First-principles data

Nb(CH2)(CH3)(ads) → Nb(CH3)(ads) + CH2(ads) on NbSi2(10-12) with Si termination
functional: rev-vdW-DF2
Nb-C distance in the transition state (breaking bond): 3.13 Å
magnitude of the transition state's imaginary frequency (rigid slab): 64 cm-1
net Bader charge on the adsorbate in the transition state: -0.37 e
zero-point correction to the forward barrier: -0.02 eV